Compound & Symmetry & Theory & Result \\
\hline
Ca2UN3 & Immm & r2SCAN & electron effective mass along the a axis 1.1 m_0; electron m* (∥ b) 1.2 m_0; electron effective mass along the c axis 2.1 m_0 \\
Ti2Pd8Sb & C2/m & r2SCAN & Bader partial charge averaged over Ti sites 1.57 e; Bader partial charge averaged over Pd sites -0.45 e; Bader partial charge averaged over Sb sites 0.50 e \\